Computed values

## (Li, Ta)-codoped w-GaN with Li on 16.7% and Ta on 16.7% of cation sites, cell and ions relaxed to zero stress, one Ga₃₂Li₈Ta₈N₄₈ SQS cell, single ferroelectric domain
DFT (r2SCAN) results
remark: the same calculation in r2SCAN+rVV10 missed its lab check
piezoelectric constant d31: -2.5 pm/V
piezoelectric constant d15: -2.5 pm/V